First-principles data

rev-vdW-DF2 run on the reaction WOCl4* + B* → WOCl3* + BCl* on W(110) (remark: this method missed its lab check; the barrier may be far too high, as the path may not begin at the reactant's lowest pose) finished: Ea relative to separately adsorbed reactants = 0.63 eV
optB88-vdW//rev-vdW-DF2 run on surface reaction CH2CCHCH(ads) + O(ads) → CHCHCCH(ads) + OH(ads) on Rh(111) (remark: the same calculation in rev-vdW-DF2 missed its lab check) finished: Ea relative to separately adsorbed reactants = 1.52 eV
optB88-vdW//rev-vdW-DF2 run on reaction Mo(CH2CHCH2)Cp(CO)2* + O* → Mo(cyclo[CCHCHCHCH])(CH2CHCH2)(CO)2* + OH* on Mo(321) (remark: the same calculation in rev-vdW-DF2 missed its lab check; the barrier may be far too high, as the path may not begin at the reactant's lowest pose) finished: Ea relative to separately adsorbed reactants = 3.01 eV
optB88-vdW//rev-vdW-DF2 run on surface reaction CH2CHCH2(ads) + O(ads) → CH2CCH2(ads) + OH(ads) on Ir(111) (remark: the same calculation in rev-vdW-DF2 missed its lab check) finished: Ea relative to separately adsorbed reactants = 1.49 eV
optB88-vdW//rev-vdW-DF2 run on reaction of adsorbed N,N'-dimethylacetamidinate with adsorbed HCOOH to give adsorbed N,N'-dimethylacetamidine and adsorbed HCOO on Ru(10-15), HMe-amd: N,N'-dimethylacetamidine, Me-amd: N,N'-dimethylacetamidinate (remark: the same calculation in rev-vdW-DF2 missed its lab check) finished: Ea relative to separately adsorbed reactants = 0.59 eV
optB88-vdW//rev-vdW-DF2 run on the reaction NiCp(NO)* + O* → Ni(cyclo[CCHCHCHCH])(NO)* + OH* on Ni(111) (remark: the same calculation in rev-vdW-DF2 missed its lab check) finished: Ea relative to separately adsorbed reactants = 1.26 eV
optB88-vdW//rev-vdW-DF2 run on surface step HI* + O* → OH* + I* over Si-terminated NbSi2(10-12) (remark: the same calculation in rev-vdW-DF2 missed its lab check; the surface itself rearranges) finished: Ea relative to separately adsorbed reactants = 0.05 eV
r2SCAN+rVV10//rev-vdW-DF2 run on PtCl2(CO)2(ad) + SiCl3(ad) → PtCl(CO)2(ad) + SiCl4(ad) on PtSi(011) (Si termination, b < a < c) (remark: the same calculation in rev-vdW-DF2 missed its lab check; a pose with a barely broken bond is lower; further bonds break past the saddle) finished: Ea relative to separately adsorbed reactants = 0.46 eV
RPBE//rev-vdW-DF2 run on surface reaction CH3C(O)CH2O(ads) + O(ads) → CH2C(O)CH2O(ads) + OH(ads) on Cu(111) finished: Ea relative to separately adsorbed reactants = 0.58 eV
r2SCAN+rVV10//rev-vdW-DF2 run on reaction Co(EtCp)* + O* → Co(cyclo[C(CHCH3)CHCHCHCH])* + OH* on Co(0001) (remark: the same calculation in rev-vdW-DF2 missed its lab check) finished: Ea relative to separately adsorbed reactants = 0.78 eV
r2SCAN+rVV10//rev-vdW-DF2 run on reaction between adsorbed Al(N(CH3)2)2 and adsorbed RuCl4 yielding Al(N(CH3)2)2Cl and RuCl3 adsorbates on aluminum-terminated RuAl(100) (remark: the same calculation in rev-vdW-DF2 missed its lab check; close to its periodic image, so may depend on the cell's size) finished: Ea relative to separately adsorbed reactants = 0.14 eV
RPBE//rev-vdW-DF2 run on the reaction Ta(CH3)I4* + H* → TaI4* + CH4* on Al-terminated Al3Ta(110) finished: Ea relative to separately adsorbed reactants = 0.68 eV